First-principles data

SiO2 (ATO, 322 K, 1.6 bar), Kr containing 20% Xe, depressurized to 0.02 bar by VASP (rev-vdW-DF2) -> adsorption working capacity 0.491 mmol/g